Calculated properties

optB88-vdW//r²SCAN+rVV10 gives MoO2Cl2 adsorbed on a full inhibitor layer of HCOOH (bound by HCOOH + OH* → CHO2* + H2O; 4.5 per nm²) on a-Al2O3 (7.2 OH/nm²) (1.11 nm² periodic slab model) (remark: not checked against measurements; one patch of a glass that a learned potential made; the slab has a lower form) a molecular adsorption energy (negative if bound) of -1.07 eV.
r²SCAN+rVV10 gives MoCl5 adsorbed on a full inhibitor layer of hexafluoroacetylacetone (enol) (bound by Hhfac → C5HO2F6* + ½ H2; 2.6 per nm²) on bare (110) face of molybdenum (1.54 nm² periodic slab model) (remark: not checked against measurements; the adsorbed precursor has a lower state, perhaps behind a barrier) a molecular adsorption energy (negative if bound) of -0.62 eV.
ωB97M-V//r²SCAN+rVV10 gives (cyclopentadienyl)tris(dimethylamido)hafnium adsorbed on a full inhibitor layer of pivalic acid (bound by tBuCOOH + OH* → C5H9O2* + H2O; 2.8 per nm²), less one molecule per cell, on amorphous SiO2 with 4.1 OH per nm² (1.45 nm² cell) (remark: not checked against measurements; one patch of a glass that a learned potential made; the slab has a lower form) a molecular adsorption energy (negative if bound) of -1.15 eV.
r²SCAN+rVV10 predicts that pentakis(dimethylamido)tantalum adsorbed on a full inhibitor layer of acetic acid (bound by AcOH → C2H3O2* + ½ H2; 6.7 per nm²) on bare (111) face of copper (1.48 nm² periodic slab model) (remark: not checked against measurements) has a molecular adsorption energy (negative if bound) of -0.60 eV.
optB88-vdW//r²SCAN+rVV10 gives tricarbonyl(trimethylenemethane)ruthenium adsorbed on a full inhibitor layer of (dimethylamino)trimethylsilane (bound by SiMe3(NMe2) + H* → SiC3H9* + C2H7N; 2.8 per nm²) on Cu2O(100) with 5.6 bridging OH per nm² (a model of copper's native oxide) (1.43 nm² cell) (remark: not checked against measurements) a molecular adsorption energy (negative if bound) of -0.45 eV.
rev-vdW-DF2//r²SCAN+rVV10 predicts that tetrakis(dimethylamido)hafnium adsorbed on a full inhibitor layer of (dimethylamino)trimethylsilane (bound by SiMe3(NMe2) → SiC5H14N* + ½ H2; 2.0 per nm²), less one molecule per cell, on bare (110) face of tungsten (1.48 nm² periodic slab model) (remark: not checked against measurements) has a molecular adsorption energy (negative if bound) of -1.78 eV.
r²SCAN+rVV10 gives C6H6 adsorbed on clean TiN(100) surface (1.16 nm² periodic slab model) (remark: not checked against measurements) a molecular adsorption energy (negative if bound) of -0.78 eV.
rev-vdW-DF2//r²SCAN+rVV10 gives bis(cyclopentadienyl)ruthenium adsorbed on hydroxylated ZrO2(-111) in the monoclinic phase, with 4.5 bridging OH/nm² (1.33 nm² periodic slab model) (remark: not checked against measurements) a molecular adsorption energy (negative if bound) of -0.71 eV.
HSE06-D3(BJ)//r²SCAN+rVV10 predicts that SnCl4 adsorbed on amorphous Si3N4 with 4.3 NH2 and 4.3 NH per nm² (1.16 nm² cell) (remark: not checked against measurements; one patch of a glass that a learned potential made; the slab has a lower form) has a molecular adsorption energy (negative if bound) of -1.71 eV.
r²SCAN+rVV10 gives tetrakis(tert-butoxo)hafnium adsorbed on a full inhibitor layer of ethanol (bound by EtOH → C2H5O* + ½ H2; 5.7 per nm²) on bare (0001) face of ruthenium (1.57 nm² periodic slab model) (remark: not checked against measurements) a molecular adsorption energy (negative if bound) of -0.87 eV.
r²SCAN+rVV10 predicts that bis(cyclopentadienyl)dimethylhafnium adsorbed on a full inhibitor layer of aniline (bound by aniline + OH* → C6H6N* + H2O; 4.2 per nm²) on a-HfO2 (6.7 OH/nm²) (1.19 nm² periodic slab model) (remark: not checked against measurements; one patch of a glass that a learned potential made) has a molecular adsorption energy (negative if bound) of -0.67 eV.